First-principles data

bixbyite Y₂O₃, V_Y defect, charge +1, spin 1, on the Y site with 6 O at a mean 2.28 Å, about C1 symmetry, nucleus: Y with 6 O at 2.17 to 2.40 Å, 2.4 Å from the atom with the most spin by r2SCAN on HSE06 geometries (remark: the state is in doubt; the isotropic part lacks core polarization) -> ⁸⁹Y isotropic hyperfine coupling constant 2.00 MHz, Y-89 axial HFCC b (A∥ = a_iso + 2b) -0.32 MHz
monoclinic HfO₂, Y_Hf defect, charge +1, spin 1, about C1 symmetry, nucleus: Y with 7 O at 2.17 to 2.36 Å, part of the defect, 2.36 Å from the atom with the most spin by HSE (remark: a lower, rearranged state exists; the isotropic part lacks core polarization) -> ⁸⁹Y isotropic hyperfine coupling constant -0.56 MHz, Y-89 axial HFCC b (A∥ = a_iso + 2b) -0.84 MHz